First-principles data

compound & symmetry & system & theory & remark & density of electronic states g(E) within roughly 0.4 eV on either side of the Fermi level [states/eV per atom] \\
\hline
V3Ag2SbS6 & P-62m & neutral Sb-on-Ag antisite, 36-atom cell & r²SCAN+D3(BJ)-ATM & - & 0.382 \\
Pt2CuAl & P4/mmm & - & HSE06 & - & 0.174 \\
Nb$_{2}$Ta$_{2}$ZrHf & No. 8 & - & OFR2 & - & 1.309 \\
Rh$_{2}$MgSi & No. 225 & - & r²SCAN & doubtful & 0.330 \\
Zr6Bi2As & P31m & P substituting for Bi, 1 in 6 & HSE06 & - & 0.583 \\
AlGa$_{3}$Zn$_{3}$ & No. 148 & neutral antisite Zn on the Ga sublattice, 28-atom cell & HSE12 & - & 0.232 \\
Al$_{8}$CoTi$_{3}$ & No. 10 & neutral antisite Co on the Ti sublattice (next to 10 Al and 2 Co), 24-atom cell & LDA & - & 0.545 \\
In$_{3}$Pd$_{4}$CaSr$_{2}$ & No. 115 & neutral In monovacancy (5-fold site), 30-atom cell & HSE06 & - & 0.419 \\
TiSi$_{2}$NbC$_{4}$ & No. 156 & neutral C monovacancy (next to 1 Si and 3 Ti), 32-atom cell & HSE06 & - & 0.188 \\
Zr$_{7}$C$_{3}$N$_{4}$ & No. 8 & - & SCAN+rVV10 & - & 0.227 \\
Al$_{4}$IrYSi$_{2}$ & No. 123 & Zn incorporated on the Al sublattice, 1 in 16 & OFR2 & - & 0.302 \\
Sn$_{2}$NbS$_{3}$Se$_{3}$ & No. 156 & - & r²SCAN+D3(BJ) & - & 0.230 \\